Computed values

At the optB88-vdW level, C2 Mo1 V1 (R$\bar{3}$m) shows an average volume per atom of 9.8 Å^3/atom.

At the PBE+U level, ordered ZnS$_{0.5}$Te$_{0.5}$ (R3m) (-1% axial strain in the [0001] direction) shows an average volume per atom of 24.2 Å^3/atom.